According to rev-vdW-DF2, the CH3C(O)O/Rh(211) adsorption system has a shortest bond from adsorbate O to surface Rh of 2.06 Å, a longest C-H bond length within the adsorbate of 1.10 Å, a C-C bond length within the adsorbate of 1.50 Å and a C-O bond length within the adsorbate of 1.27 Å.